Simulation summary

* YCuMnGe<sub>2</sub> [I-4m2], +1.5% strain along the [110] axis, no transverse cell relaxation: r2SCAN+rVV10 magnetic moment 0.74 μ_B/atom
* Cs<sub>6</sub>B<sub>2</sub>SO<sub>5</sub> [Pm]: r2SCAN average nearest-neighbor distance for oxygen atoms 1.378 Å, average nearest-neighbor distance for sulfur atoms 1.944 Å
* Ba<sub>3</sub>SrCa<sub>2</sub>S<sub>6</sub> [Cm]: r2SCAN direction-averaged optical dielectric constant 4.494, directionally averaged long-wavelength refractive index 2.120
* Ge<sub>5</sub>C<sub>3</sub> [R3m]: r2SCAN (remark: without LO-TO splitting) maximum zone-center phonon frequency (no LO-TO splitting) 736 cm⁻¹